Computed values

| Crystal | Case | Functional | Remark | Result |
|---|---|---|---|---|
| bromine-passivated (2×1) reconstruction of the silicon (001) surface, outside the reaction site | reaction Ge2H6(g) → GeH3* + GeH3* (dissociative adsorption) at the two atoms of one dimer (bare Si and bare Si), lateral cell area of 2.36 nm² | transition-state theory on r²SCAN+rVV10 | this method missed its lab check on barriers; a lower path may exist | log10 of the number of barrier crossings per second per free site from the gas at 1 Torr, 400 °C 1.2; log10 of the number of barrier crossings per second per free site from the gas at 1 Torr, 600 °C 1.2; log10 of the number of barrier crossings per second per free site from the gas at 1 Torr, 800 °C 1.3; log10 of the number of barrier crossings per second per free site from the gas at 1 Torr, 1000 °C 1.4; lg(k/s⁻¹), adsorbed state → TS, at 400 °C 7.3; lg(k/s⁻¹), adsorbed state → TS, at 600 °C 8.4 |
| wurtzite ZnO with Sr on 8.33% of the cation sites | stress-free, one quasi-random Zn44Sr4O48 cell, single domain | DFT-PBEsol | not checked against measurements | piezoelectric stress coefficient e33 1.29 C/m2; piezoelectric stress coefficient e31 -0.61 C/m2; piezoelectric stress coefficient e15 -0.47 C/m2; clamped-film piezoelectric coefficient e31,f -1.32 C/m2 |
| surface reaction between N(CH₃)₂* and N₂H₄* giving HN(CH₃)₂* and NH₂NH* on molybdenum (321) | - | r²SCAN+rVV10//rev-vdW-DF2 | not checked against measurements | surface reaction energy ΔE, each adsorbate in its own cell 0.10 eV |
| non-crystalline Si₂N₂O | reaction Si-N + HF → Si-F + H-N of one molecule with one Si-N bond, at one Si–N bond (1.73 Å) chosen for its low-lying transition state, where the attacked Si has 3 O and 1 N neighbors and the leaving N has 3 Si, at 116° and 123° to the bond | PBE0-D3(BJ) on r²SCAN+rVV10 geometries | barely checked against measurements; a learned potential made the glass; other bonds change too; probably about 0.2 eV too low, to judge by coupled cluster on molecules; the highest of 2 saddles; the attacked bond doesn't fully break | relative TS energy ΔETS (w.r.t. the gas-phase reactant and guest-free glass) 0.20 eV; energy barrier relative to the most stable pre-reaction complex at the bond 0.37 eV |
| densified amorphous SiO₂ network | reaction Si-O + H2O → Si-OH + H-O of one molecule with one Si-O bond, site selected as typical, Si–O distance 1.62 Å, first shell of 4 O for the attacked Si and 2 Si for the leaving O, Si–O–Si = 137° | PBE0-D3(BJ) on r²SCAN+rVV10 geometries | the glass is a bond-switching model; the attacked bond doesn't fully break | calculated transition-state band gap at Γ 7.50 eV; calculated Γ-point band gap of the product supercell 8.05 eV |
| monoclinic Ga₂O₃ | F substitutional on O, threefold-coordinated O site with two octahedral Ga neighbors, charge state +1, free-carrier scattering neglected, defect concentration 1×10²⁰ cm⁻³, directionally averaged | r²SCAN + T-matrix and Boltzmann transport | this method missed its lab check on dopants that give free carriers; the defect's scattering is probably a little low | thermal conductivity (lattice part, 200 K) 28.9 W/m·K; thermal conductivity (lattice part, 400 K) 12.8 W/m·K; thermal conductivity (lattice part, 600 K) 8.35 W/m·K |
| AlN | Li substitutional on Al, ground-state configuration in each charge state | DD-r²SCAN | not checked against measurements | relaxation volume (charge state -2, electron reservoir at the VBM) 4.0 Å^3; relaxation volume in charge state -2 with the Fermi level at the conduction band minimum -10.0 Å^3; gradient of formation energy against tensile biaxial strain, (001) plane, charge -2, p-type limit (EF at VBM) -322 meV/%; ∂E_form/∂ε for [100] uniaxial loading with free lateral relaxation, tensile strain positive, charge -2, Fermi energy at the VBM -115 meV/% |
| reduced-density amorphous InGaZnO₄ (ρ = 5.53 g cm⁻³) | O atom (bonded to 1 In, 1 Ga and 2 Zn; 2.47 Å from the defect) at interstitial H (charge -1; as H on metal; nearest metals Zn at 1.6 Å, Zn at 1.7 Å, In at 3.2 Å, In at 3.4 Å and Zn at 3.4 Å) | DFT-r2SCAN | not checked against measurements; a learned potential made the glass; usually not the lowest form at this charge; without the cell's charged background, about 0.2 eV higher per unit of positive charge; with the core hole its sign may differ | initial-state O 1s core-level binding energy shift relative to the O average in the defect-free film 0.04 eV; initial-state oxygen 1s core-electron binding energy minus that of the same atom without the defect 0.13 eV |